Simulation summary

| Crystal | System | Functional | Remark | Mean F-Zr ICOHP (added F bonded to 2 Zr) [eV] | Mean F-Zr bond order ICOBI (added F bonded to 2 Zr) |
|---|---|---|---|---|---|
| m-ZrO2(001) with 7.5 bridging OH nm⁻², after F substitution of 0.9 OH nm⁻² | 1.07 nm² cell | r²SCAN+rVV10 | from a provisional projection | -3.45 | 0.37 |